Simulation summary

1. TlCrTe₂ in P-3m1, #164: r²SCAN (remark: the magnetic order is undecided) maximum on-site magnetic moment 3.29 μB, net magnetization 0.00 T, absolute DOS spin polarization at EF 0.00 %, energy of the lowest non-ferromagnetic order relative to the ferromagnetic state -1 meV per magnetic atom